DFT results

gas-phase dissociative electron attachment e⁻ + Nb(OEt)3 → Nb(OEt)2 + OEt⁻; B2GP-PLYP-D3(BJ)//ωB97X-D3(BJ) (remark: not checked against measurements); thermochemical threshold energy at 0 K 2.66 eV
process e⁻ + Rh(O₂CH) → Rh⁻ + O₂CH (DEA, gas phase); ωB97M-V//ωB97X-D3(BJ) (remark: not checked against measurements; an atom's spin-orbit lowering may be too small); thermochemical threshold energy at 0 K 2.95 eV
loss of O⁻ from Zr(O)H₂ on gas-phase electron attachment to leave neutral ZrH₂; ωB97M-V//ωB97X-D3(BJ) (remark: not checked against measurements); thermochemical threshold energy at 0 K 6.38 eV
gas-phase dissociative electron attachment e⁻ + CuCp(thf) → Cu(thf) + Cp⁻, thf: tetrahydrofuran; PBE0-D3(BJ)//ωB97X-D3(BJ) (remark: not checked against measurements); thermochemical threshold energy at 0 K 1.23 eV
gas-phase DEA reaction InF(OH)₂ + e⁻ → In(OH)₂⁻ + F; ωB97M-V//ωB97X-D3(BJ) (remark: not checked against measurements); thermochemical threshold energy at 0 K 2.20 eV
gas-phase DEA channel Sn(NH₂)₃ + e⁻ → Sn(NH₂)₂⁻ + NH₂; PBE0-D3(BJ)//ωB97X-D3(BJ) (remark: not checked against measurements); thermochemical threshold energy at 0 K 1.12 eV
gas-phase dissociative ionization e⁻ + HNEtMe → NEtMe + H⁺ + 2 e⁻, parent molecule: ethylmethylamine; CCSD(T)//ωB97X-D3(BJ); thermochemical threshold energy at 0 K 17.56 eV
gas-phase dissociative ionization e⁻ + ZnEt(SMe) → Zn(SMe) + C2H5⁺ + 2 e⁻; r2SCAN-D4//ωB97X-D3(BJ) (remark: not checked against measurements); thermochemical threshold energy at 0 K 10.89 eV